First-principles data

Calculations on brookite titanium dioxide (space group No. 61) with r2SCAN, on the structure from r2SCAN, of the electrons alone, at long wavelengths yield a n (r²SCAN) of 2.523 and a r2SCAN birefringence of 0.118. Experiment gives TiO2 (Pbca) a refractive index of 2.586 (brookite, natural mineral) and a size of the birefringence of 0.12 (brookite).
With r2SCAN, on the structure from r2SCANh, of the electrons alone, at long wavelengths, we obtain for Ga₅Al₅Sb₈As₂ (space group No. 3) a n (r²SCAN) of 3.450 and a r2SCAN birefringence of 0.027.